Computed values

crystal & symmetry & system & method & remark & result \\
\hline
Mg5Pd4Sn & P4/mmm & - & r²SCAN+D3(BJ) & - & density of states within about 0.4 eV of the Fermi level 0.283 states/eV per atom \\
YOs$_2$Si$_2$ & I4/mmm & - & HSE & - & density of states within about 0.4 eV of the Fermi level 0.427 states/eV per atom \\
Au$_3$Ag$_2$In$_3$ & C2/m & - & HSE & - & density of states within about 0.4 eV of the Fermi level 0.260 states/eV per atom \\
CuAl2-type iron digermanide & - & substitutional Zn impurity at the Ge site, 1 in every 16 substituted & r²SCAN & - & density of states within about 0.4 eV of the Fermi level 0.406 states/eV per atom; spin polarisation near the Fermi level -10.50 %; net spin moment of the cell 13.67 μB; largest spin moment on one atom 2.064 μB \\
Ba2Ag3GaSn4 & P-4m2 & Cd substituting for Ag (4-fold site), 1 in 12 & GGA-PBEsol & - & density of states within about 0.4 eV of the Fermi level 0.380 states/eV per atom \\
SrPdAg$_4$ & P$\bar{6}$m2 & substitutional Zn impurity at the Pd site, 1 in every 6 substituted & HSE & doubtful & density of states within about 0.4 eV of the Fermi level 0.302 states/eV per atom \\
CrWN$_2$ & Pmm2 & substitutional Nb impurity at the W site, biaxial ε$_∥$ = -1.6% in (001) ∥ {10-10}_hex of the parent lattice, 12.5% Nb-doped & GGA-PBEsol & - & density of states within about 0.4 eV of the Fermi level 0.592 states/eV per atom \\
TiCu$_5$ & F$\bar{4}$3m & substitutional vanadium impurity at the Ti site, 1 in every 4 substituted & r²SCAN & doubtful: the average over energy may be far from the value at the Fermi level itself, and can even change the other way & density of states within about 0.4 eV of the Fermi level 0.591 states/eV per atom \\
BaMg$_7$Al$_5$ & Cm & neutral vacancy on the Mg sublattice (next to 6 Al, 1 Ba and 7 Mg), simulation box of 26 atoms & GGA-PBEsol & - & density of states within about 0.4 eV of the Fermi level 0.432 states/eV per atom \\
Zr$_4$AlGe$_7$ & C2 & - & r²SCAN & - & density of states within about 0.4 eV of the Fermi level 0.217 states/eV per atom \\
Y$_2$CuO$_4$ & Cmce & - & r²SCAN+SOC & - & density of states within about 0.4 eV of the Fermi level 0.135 states/eV per atom \\
Ta$_2$MnRu$_3$ & P4/mmm & - & r²SCAN & - & density of states within about 0.4 eV of the Fermi level 0.420 states/eV per atom; spin polarisation near the Fermi level 11.48 %; largest spin moment on one atom 4.008 μB \\
Nb$_3$Ru$_4$Ga & R$\bar{3}$m & neutral Nb-on-Ga antisite defect, simulation box of 32 atoms & r²SCAN+SOC & - & density of states within about 0.4 eV of the Fermi level 0.757 states/eV per atom \\
Ti$_2$W$_2$AlC$_3$ & P6$_3$mc & substitutional Ta impurity at the Ti site (6-fold site), doped with 6.25% tantalum & HSE & doubtful: the cell isn't fully relaxed & density of states within about 0.4 eV of the Fermi level 0.225 states/eV per atom \\
pentatungsten trisilicide & C2/c & substitutional Cd impurity at the W site (6-fold site), 1 in every 20 substituted & HISS & - & density of states within about 0.4 eV of the Fermi level 0.394 states/eV per atom \\
Zn3GaAl12 & P4/mmm & neutral Ga-on-Al antisite (site 5 of 5), 32-atom cell & GGA-PBEsol & - & density of states within about 0.4 eV of the Fermi level 0.395 states/eV per atom \\
CaLa2Cu3 & P4/mmm & - & rMS-RPBEl & - & density of states within about 0.4 eV of the Fermi level 0.812 states/eV per atom \\
Hf$_2$VN$_3$ & P$\bar{3}$m1 & - & HSE & doubtful & density of states within about 0.4 eV of the Fermi level 0.386 states/eV per atom \\
fcc silver & - & substitutional Nb dopant, 1 in every 27 substituted & BLYP & doubtful & density of states within about 0.4 eV of the Fermi level 0.467 states/eV per atom \\
Ag$_3$Al$_5$ & P2/m & neutral vacancy on the Al sublattice (next to 5 Ag and 7 Al), simulation box of 32 atoms & LDA & - & density of states within about 0.4 eV of the Fermi level 0.332 states/eV per atom \\
Nb$_5$Au & P2/m & - & r²SCAN & - & density of states within about 0.4 eV of the Fermi level 0.895 states/eV per atom \\
HfFeB4 & Cmmm & Ga substituting for B (site 2 of 3), 1 in 16 & rev-vdW-DF2 & - & density of states within about 0.4 eV of the Fermi level 0.367 states/eV per atom \\
La$_2$YRh$_4$Sb$_3$ & P$\bar{4}$m2 & - & GGA-PBEsol & - & density of states within about 0.4 eV of the Fermi level 0.720 states/eV per atom \\
ScPdIn$_5$ & P4/mmm & substitutional Ta impurity at the Sc site, 1 in every 4 substituted & r²SCAN-L & - & density of states within about 0.4 eV of the Fermi level 0.448 states/eV per atom \\